Simulation summary

At the DFT (LDA) level, PbB2GeO6 in R-3 (+3% biaxial strain in the (0001) plane) shows a computed smallest direct gap of 3.776 eV.

At the HSE06@PBE level, CdCs2SeSO6 in R3m (at p = 4.5 GPa) shows a computed smallest direct gap of 5.292 eV.